First-principles data

* YGaAlAs3 (C2221, No. 20): hybrid DFT (HSE06) (remark: doubtful: two programs disagree under PBEsol) cell parameter along the b axis 17.51 Å
* Zr2PdZn3In2 (P-4m2): PBEsol+DMFT largest persistent d-electron local moment in the paramagnet 0.000 μB, maximum instantaneous local moment of a d shell 0.719 μB, quasiparticle mass enhancement 1.002
* BaMoO4 (barium molybdate) (P21/m, No. 11): DFT (PBEsol) calculated lowest direct band-gap energy E_dir 4.056 eV [observed: BaMoO4 (scheelite, I41/a): optical gap 4.3 eV (powder, solid-state synthesis at 900 C, crystallite size 154 nm, UV-Vis absorption)]
* Sn2HfGeAs4 (Cm, No. 8): hybrid DFT (HSE06) calculated lowest direct band-gap energy E_dir 1.185 eV
* WMoIrPt (Pmmm, No. 47): DFT (r2SCAN) unit cell dimension a 3.854 Å, cell parameter along the b axis 3.868 Å, lattice parameter c 4.020 Å, calculated density 18.48 g cm⁻³, nearest-neighbor distance averaged over all atoms 2.730 Å
* ScGaAl2N4 (Cmmm): PET-OMAD-S (machine-learned potential) (remark: without LO-TO splitting) highest-frequency Γ mode without LO–TO splitting 736 cm-1
* Na2LiI3Br6 (C2/m): DFT (PBEsol) reciprocal of the direction-averaged inverse hole effective mass 1.278 m_e, highest Gamma-point phonon wavenumber of the calculated cell 235.5 cm-1, NaIBr2–LiIBr2 mixing energy (R-3m endmembers as reference) -0.349 meV per atom
* LuScB2O6 (R-3), -1% uniaxial strain along [0001]: PET-OMat-S (machine-learned potential) atomic volume 10.7 A^3/atom
* K2AuCoO4 (Pm, No. 6): DFT (PBEsol) atomic volume 18.4 A^3/atom
* InAl5AsSb5 (P3m1, No. 156), under an applied pressure of 6 GPa: LDA (VWN) calculated lowest direct band-gap energy E_dir 0.673 eV
* ZrV3C4 (Pm-3m, No. 221): DFT (r2SCAN) min. optical phonon freq. at Γ (imag. as negative) 165.2 cm-1
* Ge4Si3C (Pm, No. 6), biaxially strained by -2.4% in the (100) plane: PET-OMat-S (machine-learned potential) min. optical phonon freq. at Γ (imag. as negative) 29.54 cm-1